formula  symmetry  theory  enthalpy of formation [eV atom⁻¹]
orthorhombic AlGa<sub>3</sub>P<sub>2</sub>Sb<sub>2</sub>  Cmm2  r²SCAN+rVV10  -0.3